Computed values

| Compound | Symmetry | System | Method | Remark | Result |
|---|---|---|---|---|---|
| Ag4CdGe2S7 | Cc | positive charge carriers (holes) | r2SCAN + SOC | The undoped crystal's own electrons and holes change the coefficient by 10 μV/K or more up to 10¹⁸ per cm³ at 900 K, and the second set's often at heavier doping and lower temperature too. Those values hang on the gap, and on giving electrons and holes the same relaxation time. r2SCAN usually makes a gap too narrow. HSE06 gives these bands a gap of 1.85 eV | S at carrier concentration 1e+18 cm⁻³ and T = 600 K 676 μV/K; S at carrier concentration 1e+19 cm⁻³ and T = 600 K 478 μV/K; S at carrier concentration 1e+20 cm⁻³ and T = 600 K 281 μV/K; S at carrier concentration 1e+21 cm⁻³ and T = 600 K 98 μV/K |
| AgZnGaSe3 | Cm | - | HSE06 + SOC | - | undoped electrical conductivity over relaxation time along the best-conducting direction at 900 K 0.0090 ×10¹⁸ per Ω m s; σ_2/τ (undoped, 900 K) 0.0055 ×10¹⁸ per Ω m s; smallest principal value of intrinsic σ/τ at 900 K 0.0047 ×10¹⁸ per Ω m s |
| Mg2Ti3O8 | P63mc | - | r2SCAN meta-GGA | - | average high-frequency dielectric constant ε_∞ 4.59 |
| ZnAlPS | R3m | - | r2SCAN meta-GGA | signs depend on the cell's orientation | electronic contribution to the Pockels coefficient r33 -1.37 pm/V; electronic contribution to the Pockels coefficient r22 1.07 pm/V; electronic contribution to the Pockels coefficient r51 0.90 pm/V; electronic contribution to the Pockels coefficient r13 0.91 pm/V |
| YSeS | Immm | - | HSE06 + SOC | - | Seebeck coefficient along a at zero doping and T = 600 K 1096 μV/K; Seebeck coefficient along a at zero doping and T = 900 K 822 μV/K; thermoelectric power of the undoped crystal parallel to the b axis at 600 K -1066 μV/K; thermoelectric power of the undoped crystal parallel to the b axis at 900 K -761 μV/K; intrinsic c-axis thermopower at 600 K 510 μV/K; intrinsic c-axis thermopower at 900 K 646 μV/K |
| La3Al5S12 | Ia-3d | at T = 600 K | r2SCAN meta-GGA | - | percentage ratio of third-order to harmonic forces under classical thermal sampling 25; four-phonon scattering as a percentage of all scattering of heat-carrying phonons 5; 100 × κ_C/(κ_P + κ_C) 33 |
| Suzuki-type Li6MgCl8 | Fm-3m | - | r2SCAN meta-GGA | - | Li root mean square displacement (1D RMSD) at 0 K 0.107 Å; Mg root mean square displacement (1D RMSD) at 0 K 0.060 Å; Cl root mean square displacement (1D RMSD) at 0 K 0.059 Å |
| NiRhTaO6 | P42nm | - | r2SCAN+U | - | Ni root mean square displacement (1D RMSD) at 298 K 0.063 Å; Rh root mean square displacement (1D RMSD) at 298 K 0.057 Å; Ta root mean square displacement (1D RMSD) at 298 K 0.071 Å; O root mean square displacement (1D RMSD) at 298 K 0.074 Å |
| MoPt2-type VPt2 | Immm | V 2p level, reference: vanadium, in space group 229 | r2SCAN meta-GGA | - | core-level binding energy referenced to the Fermi level 512.41 eV; XPS chemical shift 0.31 eV; core-level shift excluding final-state screening 0.83 eV; BE shift due to core-hole screening -0.52 eV |
| Na2ZnGeO4 | Pc | positive charge carriers (holes) | HSE06 + SOC | The holes are so heavy that they may hop rather than move in bands, which the calculation assumes | S at carrier concentration 1e+18 cm⁻³ and T = 900 K 893 μV/K; S at carrier concentration 1e+19 cm⁻³ and T = 900 K 695 μV/K; S at carrier concentration 1e+20 cm⁻³ and T = 900 K 496 μV/K; S at carrier concentration 1e+21 cm⁻³ and T = 900 K 299 μV/K |
| SrAl2Te2Se2 | Cccm | - | r2SCAN+rVV10 | - | Sr root mean square displacement (1D RMSD) at 0 K 0.052 Å; Al root mean square displacement (1D RMSD) at 0 K 0.054 Å; Te root mean square displacement (1D RMSD) at 0 K 0.041 Å; Se root mean square displacement (1D RMSD) at 0 K 0.047 Å |
| BaGdZn3GaO7 | P63mc | - | r2SCAN and HSE06 | has imaginary modes | ε_∞ 3.57; refractive index n 1.89; birefringence magnitude 0.002; sub-bandgap reflectance 0.095; electronic contribution to the polarizability 20.1 Å³ per formula unit; highest polar LO phonon frequency 684 1/cm |
| Na2Ga2GeSe6 | Fdd2 | - | r2SCAN+rVV10 and r2SCAN | - | average LO phonon energy 22 meV |
| BaAl2Ti2O8 | P-3 | at 600 K | r2SCAN meta-GGA | - | κ_lat 2.1 W/mK; κ_lat without phonon-isotope scattering 2.1 W/mK; κ_lat (grain size 100 nm) 1.9 W/mK; thermal diffusivity due to phonons 0.92 mm²/s; heat capacity at constant volume (C_v) 2.27 MJ/(m³ K); anharmonic linewidth/frequency (heat-capacity-weighted, %) 4.6 |
| wurtzite boron phosphide | P63mc | - | r2SCAN meta-GGA | - | u_rms of B along c at 298 K 0.060 Å; root-mean-square displacement of boron perpendicular to the c axis at 298 K 0.060 Å; u_rms of P along c at 298 K 0.051 Å; root-mean-square displacement of phosphorus perpendicular to the c axis at 298 K 0.052 Å |
| double perovskite La2MgZrO6 | - | at T = 600 K | r2SCAN meta-GGA | - | a-axis phonon thermal conductivity κ_ph 2.2 W/mK; phonon thermal conductivity along b 1.9 W/mK; LTC along the c-axis 2.2 W/mK |